DFT results

Compound  Space group  Functional  Result
Y3(BO3)S3  P-1  r2SCAN  mean onsite force constant of the yttrium atoms 157 N/m; mean onsite force constant of the boron atoms 620 N/m; mean onsite force constant of the oxygen atoms 311 N/m; mean onsite force constant of the sulfur atoms 117 N/m
coulsellite (Na3CaMg3AlF14)  -  r2SCAN  mean onsite force constant of the sodium atoms 53 N/m; mean onsite force constant of the calcium atoms 133 N/m; mean onsite force constant of the magnesium atoms 214 N/m; mean onsite force constant of the aluminum atoms 409 N/m; mean onsite force constant of the fluorine atoms 126 N/m
CaRe3(OH)3S4·3H2O  P-3  r2SCAN+rVV10  mean onsite force constant of the calcium atoms 139 N/m; mean onsite force constant of the rhenium atoms 616 N/m; mean onsite force constant of the oxygen atoms 452 N/m; mean onsite force constant of the hydrogen atoms 256 N/m; mean onsite force constant of the sulfur atoms 183 N/m
TaRh2 intermetallic  Pnma  r2SCAN  mean onsite force constant of the tantalum atoms 187 N/m; mean onsite force constant of the rhodium atoms 158 N/m
LaAuSn intermetallic  F-43m  r2SCAN  mean onsite force constant of the lanthanum atoms 124 N/m; mean onsite force constant of the gold atoms 71 N/m; mean onsite force constant of the tin atoms 84 N/m
manganese platinum selenide (Mn2PtSe6)  C2/m  r2SCAN+rVV10  mean onsite force constant of the manganese atoms 171 N/m; mean onsite force constant of the platinum atoms 289 N/m; mean onsite force constant of the selenium atoms 125 N/m
Pd3In  Pm-3m  r2SCAN  mean onsite force constant of the palladium atoms 112 N/m; mean onsite force constant of the indium atoms 112 N/m
Sr6YRh(BO3)6  R-3  r2SCAN  mean onsite force constant of the strontium atoms 116 N/m; mean onsite force constant of the yttrium atoms 236 N/m; mean onsite force constant of the rhodium atoms 496 N/m; mean onsite force constant of the boron atoms 615 N/m; mean onsite force constant of the oxygen atoms 307 N/m
potassium tin antimonide (K8SnSb4)  Fd-3m  r2SCAN+rVV10  mean onsite force constant of the potassium atoms 25 N/m; mean onsite force constant of the tin atoms 109 N/m; mean onsite force constant of the antimony atoms 57 N/m
defect chalcopyrite manganese gallium selenide  -  r2SCAN  mean onsite force constant of the manganese atoms 100 N/m; mean onsite force constant of the gallium atoms 154 N/m; mean onsite force constant of the selenium atoms 126 N/m
copper magnesium vanadium oxide (CuMg2V2O8)  P21/c  r2SCAN  mean onsite force constant of the copper atoms 205 N/m; mean onsite force constant of the magnesium atoms 148 N/m; mean onsite force constant of the vanadium atoms 753 N/m; mean onsite force constant of the oxygen atoms 245 N/m
calcium manganese phosphide (CaMn2P2)  P-3m1  r2SCAN  mean onsite force constant of the calcium atoms 79 N/m; mean onsite force constant of the manganese atoms 116 N/m; mean onsite force constant of the phosphorus atoms 135 N/m
uranium molybdenum oxide (UMoO5)  Pcca  r2SCAN+U  mean onsite force constant of the uranium atoms 408 N/m; mean onsite force constant of the molybdenum atoms 639 N/m; mean onsite force constant of the oxygen atoms 198 N/m
CeRu4P12  Im-3  r2SCAN  mean onsite force constant of the cerium atoms 74 N/m; mean onsite force constant of the ruthenium atoms 323 N/m; mean onsite force constant of the phosphorus atoms 212 N/m
Zr3Ni4Bi4 intermetallic  I-42m  r2SCAN  mean onsite force constant of the zirconium atoms 169 N/m; mean onsite force constant of the nickel atoms 127 N/m; mean onsite force constant of the bismuth atoms 155 N/m
Rb2ZrAs2S6  P-3  r2SCAN+rVV10  mean onsite force constant of the rubidium atoms 32 N/m; mean onsite force constant of the zirconium atoms 162 N/m; mean onsite force constant of the arsenic atoms 187 N/m; mean onsite force constant of the sulfur atoms 113 N/m